{"compound": "ZnHfN2", "space_group": "R-3m, #166", "method": "PET-MAD-S 1.6 (machine-learned potential)", "V/N [A^3/atom]": 11.0}
{"compound": "Ta2CoNi3", "space_group": "R-3m, #166", "method": "EAM (force field)", "V/N [A^3/atom]": 12.7}